DFT results

Crystal & Symmetry & Functional & Remark & Magnetic moment [μB/atom] \\
\hline
Cu2HgSnTe3Se & Cm, monoclinic & r²SCAN+rVV10 & - & 0.00 \\
ZrGe8Si15S48 & P1, triclinic & r²SCANh & - & 0.00 \\
MgCu2Ga3 & Immm & r²SCAN & - & 0.00 \\
Li2FeScO4 & Imma, orthorhombic & r²SCAN+U & - & 0.00 \\
triclinic CaGe2O5 & - & HSE06 & - & 0.00 \\
Zn2Al3CrO8 & R-3m, rhombohedral & r²SCAN & the magnetic order is undecided & 0.21 \\
MgCd2ZnS4 & I-42m, tetragonal & r²SCAN+rVV10 & - & 0.00 \\
La2MgRh4Ge3 & P-4m2, tetragonal & r²SCAN & - & 0.00 \\
ScV2O6 & Pc, monoclinic & r²SCAN+U & - & 0.11 \\
vanadium(IV) sulfate & P1, triclinic & r²SCAN+U & the magnetic order is undecided & 0.09 \\
zinc-blende gallium antimonide & F-43m, cubic & HSEsol & - & 0.00 \\
Sc2Zr5O13 & P-1 & r²SCAN & - & 0.00 \\